Ti4CrMoNi2 (P4/mmm) / HSE06 / formation energy -0.09 eV per atom
monoclinic NbPt$_2$Se$_3$Te$_3$ (Cm) / rev-vdW-DF2 / formation energy -0.36 eV per atom
tetragonal vanadium palladium arsenide (VPd$_5$As) (P4/mmm) / PET-OMat-S (machine-learned potential) / formation energy -0.32 eV per atom
orthorhombic Al$_5$N$_2$PAs$_2$ (Imm2) / SCAN+rVV10 (remark: doubtful: it includes the strain energy of another functional's geometry) / formation energy -0.78 eV per atom
tetragonal titanium nickel zinc germanide (TiNi$_4$Zn$_2$Ge) (P4/mmm) / AM05 / formation energy -0.35 eV per atom
orthorhombic Ta$_2$IrCo$_3$Ni$_2$ intermetallic (Cmmm) / MACE-MPA-0 (machine-learned potential) / formation energy -0.36 eV per atom
hexagonal scandium lithium oxide (ScLiO$_2$) (P6$_3$/mmc) / PBEsol / formation energy -2.92 eV per atom
tetragonal niobium iron germanide (Nb$_4$Fe$_5$Ge) (P4/mmm) / r²SCAN / formation energy 0.05 eV per atom